Computed values

According to SevenNet-l3i5 (machine-learned potential), CaPtN (P42/mmc, #131) has a G_VRH of 40.39 GPa, a Young's modulus E in the Hill approximation of 105.9 GPa, a single-crystal elastic constant C11 of 277.3 GPa, a single-crystal elastic constant C12 of 69.76 GPa, a single-crystal elastic constant C13 of 50.80 GPa and a single-crystal elastic constant C33 of 85.55 GPa.